crystal & experimental value & theory & remark & result \\
\hline
P4/nmm HfSiS(001)/P-31m lead metaantimonate (10-12) & - & r²SCAN+rVV10 & - & shortest interfacial contact distance 2.12 Å; interface dipole Δ 0.06 eV \\
a-SiO₂/largely crystalline HfO₂ stack with a dipole layer of 50% V/50% Zr oxide & - & r²SCAN with HSE06's opening & a learned potential made the glass & calculated slab bandgap 3.141 eV \\
crystalline PdRu/amorphous hafnium oxide & - & r2SCAN & a learned potential made the glass; this method failed its lab check & effective work function 4.758 eV \\
MoIr₃/indium arsenide (001) & - & r²SCAN with HSE06 band edges & this method failed its lab check & electron Schottky barrier -0.23 eV; hole Schottky barrier 0.48 eV \\
indium oxide (110) (bixbyite type) with a thallium(0001) overlayer & - & r²SCAN+rVV10 & - & interfacial distance 2.39 Å \\
P6₃/mmc lanthanum(0001)/F-43m aluminum arsenide (110) & - & r²SCAN+rVV10 & this method failed a lab check: work of separation & ideal work of separation 1.92 J/m² \\
WSSe monolayer (Se side down) on an indium(101) electrode & - & r²SCAN+rVV10 with HSE06 band edges & this method failed a lab check: a barrier's change between two contacts, against spectra & electron Schottky barrier 0.677 eV; hole Schottky barrier 1.253 eV \\
vanadium diboride/α-Ga₂O₃(0001) & - & r2SCAN & - & interfacial energy -0.60 J/m² \\
I4/mmm diplatinum silicide (101)/P6₃/mcm Y₅Si₃(10-10) & - & r²SCAN+rVV10 & - & ideal work of separation 3.38 J/m²; shortest interfacial contact distance 2.34 Å; ΔΦ (film relative to the substrate) 2.24 eV \\
Fm-3m strontium selenide (100) grown on Pnma Sr₃SiO(010) & - & r²SCAN+rVV10 with HSE06 band edges & - & valence band lineup (film measured from the substrate) -2.97 eV; conduction band lineup (film measured from the substrate) -0.71 eV \\
I-4 InPS4(100) on Pa-3 SrN2O6(111) & - & r²SCAN+rVV10 with HSE06 band edges & - & valence band lineup (film measured from the substrate) 2.74 eV; conduction band lineup (film measured from the substrate) 0.43 eV \\
1L-MoTeS/1L-phosphorene & - & r²SCAN+rVV10 & - & interlayer binding energy 19.03 meV/Å²; interlayer distance 3.382 Å; interface dipole Δ 0.054 eV \\
cobalt monosilicide/silicon(001), with interfacial Ag & - & r²SCAN with HSE06 band edges & this method failed its lab check & electron Schottky barrier 0.57 eV; hole Schottky barrier 0.55 eV \\
F-43m indium phosphide (111)A grown on F-43m gallium arsenide (111)B, lattice match 3 & the interface of InP with GaAs: conduction band offset = 0.43 eV (in size) & r²SCAN+rVV10 with HSE06 band edges & not checked against measurements & valence band lineup (film measured from the substrate) -0.31 eV; conduction band lineup (film measured from the substrate) -0.24 eV \\
Pnma germanium monosulfide (100)/R-3m RbNdS₂(0001) & - & r²SCAN+rVV10 & - & ideal work of separation 0.24 J/m²; shortest interfacial contact distance 3.49 Å; interface dipole Δ 1.60 eV \\
Cmcm Pd₃Te₂(010) on Pnma antimony trisulfide (101) & - & r²SCAN+rVV10 with HSE06 band edges & this method failed a lab check: a barrier's change between two metals on one substrate & electron Schottky barrier 0.77 eV; hole Schottky barrier 1.01 eV \\
junction between Zn₀.₈₇₅Cd₀.₁₂₅Se and Al₀.₆₂₅Ga₀.₃₇₅As₀.₅P₀.₅ grown on GaAs(110) & - & HSE06+SOC & - & valence band lineup (first layer measured from the second layer) -0.409 eV; calculated E_g(first layer) 2.143 eV; calculated E_g(second layer) 1.979 eV \\
Zn(0001) on CeO2(111) (fluorite structure) & - & r²SCAN+rVV10 & this method failed a lab check: a work of adhesion's change between two substrates & ideal work of separation 0.96 J/m²; adhesion energy W_ad (capped at twice the metal's surface energy) 0.96 J/m²; Young contact angle θ_Y 48 ° \\
Cmce LaOS(201) on I-42d MgGeAs2(001) & - & r²SCAN+rVV10 with HSE06 band edges & - & valence band lineup (film measured from the substrate) -0.68 eV; conduction band lineup (film measured from the substrate) 0.32 eV \\
Im-3m Ir3Ge7(100) on Imma Zn2SnO4(001) [spinel (100)] & - & r²SCAN+rVV10 with HSE06 band edges & this method failed a lab check: a barrier's change between two metals on one substrate & electron Schottky barrier -0.05 eV; hole Schottky barrier 2.87 eV \\
P4mm BaTiO3(110) on P42/mnm ZnF2(100) & - & r²SCAN+rVV10 with HSE06 band edges & - & valence band lineup (film measured from the substrate) 2.16 eV; conduction band lineup (film measured from the substrate) -0.71 eV \\
Fd-3m LaPt₂(111)/Pnma iridium monosilicide (010) & - & r²SCAN+rVV10 & - & ideal work of separation 3.35 J/m²; shortest interfacial contact distance 2.31 Å; ΔΦ (film relative to the substrate) -1.05 eV \\
B-terminated CuAl2-structured ditungsten boride (001) with a cobalt aluminide (110) overlayer & - & r²SCAN+rVV10 & - & ideal work of separation 4.15 J/m²; adhesion energy W_ad (capped at twice the metal's surface energy) 4.15 J/m²; Young contact angle θ_Y 56 °; interfacial distance 1.46 Å \\
junction between germanium and In₀.₀₆₂₅Al₀.₂₅Ga₀.₆₈₇₅As grown on Ge(110) & - & HSE06+SOC & this method failed a lab check: barrier for electrons & conduction band lineup (second layer measured from the first layer) 0.140 eV \\